Computed values

the transition state of the gas-phase ligand exchange Sc(MeCp)3 + AlCl3 → Sc(MeCp)2Cl + Al(MeCp)Cl2, singlet path, step 1 of 2 | ωB97X-D3(BJ) | Sc–C distance (bond broken in the reaction) 2.37 Å | Mayer bond order (MBO) of the Sc–C bond cleaved during the reaction 0.65 | Al–Cl distance (bond broken in the reaction) 2.18 Å | Mayer bond order (MBO) of the Al–Cl bond cleaved during the reaction 0.94 | separation of the scandium and chlorine atoms between which the reaction forms a bond 3.91 Å | Sc-Cl MBO (bond formed on reaction) 0.09